Calculated properties

Cs3PtO4 (space group I4/mmm), Se substituting for O, 1 in 16 / HSE06 (remark: doubtful: the cells may differ in a second way, such as a distortion that only some of them made, so their differences needn't come from the stated change) / DOS within ~0.4 eV of E_F 0.571 states/eV per atom
CoNi4 (space group R-3m) / r²SCAN / heat of formation 0.0 eV per atom
HfCo2Al5 (space group I4/mmm), (100) slab, 7.9 Å slab / PET-OMat-S (machine-learned potential) / specific surface energy 1.9 J/m2
SbTeBr (space group P3m1) / rVV10 / atomic volume 34 Å^3/atom
CaFeC (space group P4/nmm), (100) slab, 12.0 Å slab / optB86b-vdW / calculated VBM–CBM gap 0.0 eV
Ga4Al3N7 (space group Cm), B dopant on a Ga site (B_Ga) (site 4 of 4), substitution level 1/8 / optB88-vdW / calculated largest energy gap near the Fermi level 2.930 eV / calculated HOMO-LUMO energy gap ΔE_HL 2.930 eV
Hf2TaMoSi2 (space group Pmc2_1), vanadium dopant on a Ta site, substitution level 1/4 / PET-MAD-S 1.6 (machine-learned potential) / energy of substitution 0.0 eV
Ca2PtAu (space group Amm2), neutral Ca-on-Au antisite, 24-atom cell, from the pure elements / PET-OMAD-S (machine-learned potential) / formation enthalpy 2.1 eV
Pt4NaNi11 (space group Ama2), far pair / MGGAC / DOS within ~0.4 eV of E_F 0.943 states/eV per atom / spin polarisation near the Fermi level -69.89 % / net spin magnetisation per cell 20.9 Bohr magnetons / max. atomic spin moment m_s 0.970 Bohr magnetons
SrPb2V2O8 (space group R-3m) / HSE06 / heat of formation -2.3 eV per atom
Mg3Ir2RhIn3 (space group P-62m), (10-10) surface, 6.6 Å film / LDA / electron work function 4.4 eV
RbInBiH (space group R3m), Sb dopant on a Bi site (Sb_Bi), substitution level 1/8 / r²SCAN / energy of substitution -0.3 eV